First-principles data

formula & space group & system & functional & remark & electronic DOS in a window of about ±0.4 eV centered on the Fermi energy [states/eV per atom] \\
\hline
tetragonal C4 Ta3 Ti1 & P4/mmm, tetragonal & neutral Ta vacancy (V_{Ta}) (site 2 of 2), supercell of 32 atoms & DFT (PBEsol) & - & 0.283 \\
trigonal Al3 As2 In1 N2 & P3m1, trigonal & - & PBE+D3(BJ) & - & 0.102 \\
Hf2 S3 Te3 & - & neutral Te vacancy (V_{Te}) (next to 1 S) in a sheet, supercell of 32 atoms & DFT (r2SCAN) & - & 0.156 \\
hexagonal Se4 Ta1 W1 & P-6m2, hexagonal & Br incorporated on the Se sublattice (Br_{Se}) (next to 3 Ta), 1-in-16 replacement & rev-vdW-DF2 & - & 0.261 \\
hexagonal Ta1 Te4 W1 & P-6m2, hexagonal & - & DFT (LDA) & doubtful & 0.446 \\
PtTe2 & P-3m1 & - & optB88-vdW & doubtful & 0.387 \\
triclinic Ge5 Si5 Sn4 & P1, triclinic & - & DFT (r2SCAN) & - & 0.024 \\
pyrite-type IrO2 & - & P incorporated on the O sublattice (P_{O}), x_P = 12.5% & DFT (r2SCAN) & doubtful & 0.461 \\